Calculated properties

HfCp2Me2 adsorbed on diamond(100)-(2×1), with one H on each dimer atom (coverage 0.99 per nm², intact) was studied in r²SCAN+rVV10, where its E_def,surf equals 0.00 eV, its deformation energy of the adsorbate equals 0.00 eV, its interaction energy between the distorted adsorbate and distorted surface equals -0.59 eV and its non-local dispersion part of the adsorption energy equals -0.52 eV.

Within B2GP-PLYP-D3(BJ)//ωB97X-D3(BJ), the gas-phase DEA reaction GaHFCl + e⁻ → GaFCl + H⁻ (remark: not checked against measurements) is found to have a thermochemical threshold at 0 K of 2.75 eV.

Within r²SCAN+rVV10, the etch step (*O)SiF3 + HF(g) + HF(g) → *OH + HF(g) + SiF4(g) (HF breaking the last Si-O back bond, with a second HF as the proton's relay; once the site has reacted with 2 HF) on α-cristobalite SiO2(101) with 4.9 F per nm² (1.63 nm² cell) (remark: not checked against measurements) is found to have a net energy change from isolated reactants to isolated products of -0.08 eV, a ΔE_rxn (separated reactants → separated products, best site found) of -0.18 eV, an adsorbed product complex energy with respect to the isolated reactants of -0.84 eV and a desorption energy E_des of both gas-phase products of 0.76 eV.

the S–Ti pair (neutral atoms, isolated) (state: lowest found, energy reference: free atoms) was studied in scalar-relativistic ωB97M-V (remark: not checked against measurements), where its interatomic potential energy U(r) at r = 0.15 Å equals 12028.3 eV, its interatomic potential energy U(r) at r = 0.2 Å equals 6900.5 eV, its interatomic potential energy U(r) at r = 0.25 Å equals 4418.0 eV, its interatomic potential energy U(r) at r = 0.3 Å equals 2968.6 eV, its interatomic potential energy U(r) at r = 0.35 Å equals 2024.1 eV and its interatomic potential energy U(r) at r = 0.4 Å equals 1427.4 eV.